Computed values

Crystal & Space group & System & Method & Remark & ²⁹Si a_iso [MHz] & Axial spin-dipolar term b of the ²⁹Si A-tensor (A∥ = a_iso + 2b) [MHz] \\
\hline
diamond cubic Si & Fd-3m & (Al(Si) + Au(Si)) complex, charge +1, spin 1/2, about Cs symmetry, nucleus: Si with 4 Si at 2.35 to 2.36 Å, 3.74 Å from the atom with the most spin, mean of 2 alike & PBEsol on HSE06 geometries & the isotropic part lacks core polarization & -11.6 & -3.79 \\
4H-SiC & P63mc & W(Si) defect, 4H polytype, charge 0, spin 1, on the quasi-cubic site of Si, about C3v symmetry, nucleus: Si with 4 C at 1.87 to 1.89 Å, 3.13 Å from the atom with the most spin, mean of 6 alike & r2SCAN on HSE06 geometries & the isotropic part lacks core polarization & -31.3 & -1.68 \\